Computed values

compound, symmetry, theory, remark, hole effective mass (harmonic mean over directions) [m₀]
Ca3CdO4, Pm-3m, r2SCAN meta-GGA, doubtful, 0.857